compound; case; functional; remark; change in transition-state energy from the clean surface, with both energies relative to the gas [eV]
NH₃* dissociation to NH₂* and H* on the Ru(0001) surface with 1.3 preadsorbed EtCp ligands per nm²; surface cell area 1.59 nm²; optB88-vdW//rev-vdW-DF2; "the same calculation in rev-vdW-DF2 missed its lab check on clean surfaces' barriers; the clean surface's cell may differ in width"; 0.18
the reaction MoCl5* → MoCl4* + Cl* on Mo(110) precovered with 3.6 C2H5 per nm²; 1.12 nm² cell; r2SCAN+rVV10//rev-vdW-DF2; "the same calculation in rev-vdW-DF2 missed its lab check on clean surfaces' barriers; the clean surface's value is doubtful; only an estimate, as no saddle converged; further bonds break past the saddle"; 0.79
reaction Rh(C2H4)2(Cp)* → Rh(cyclo[CCHCHCHCH])(C2H4)2* + H* on Rh(211) precovered with 15.7 H per nm²; surface cell area 1.78 nm²; rev-vdW-DF2; "this method missed its lab check on clean surfaces' barriers; the clean surface was searched harder than the layer; it binds differently on the clean surface; the clean surface's value is doubtful"; 2.15
Ir(C₂H₄)* dissociation into Ir* and C₂H₄* on I-precovered Ir(111) (3.9 I/nm²); surface cell area 1.03 nm²; rev-vdW-DF2; "this method missed its lab check on clean surfaces' barriers; the clean surface was searched harder than the layer; DFT didn't follow the whole path"; 0.21
reaction SiH3N(CH3)2* → N(CH3)2* + SiH3* on Si-terminated tetragonal MoSi2(112) precovered with 12.1 O per nm²; surface cell area 1.24 nm²; r2SCAN+rVV10//rev-vdW-DF2; "the same calculation in rev-vdW-DF2 missed its lab check on clean surfaces' barriers; the layer has a lower arrangement that the search missed; the surface itself rearranges; may include a further rebuilding of the surface"; 0.77